Computed values

Compound & Space group & Case & Functional & Remark & Surface energy [J/m2] \\
\hline
Nb2Te3 & C2/m & (010) surface, 5.5 Å film & r²SCAN & doubtful: it includes the strain energy of another functional's geometry & 0.7 \\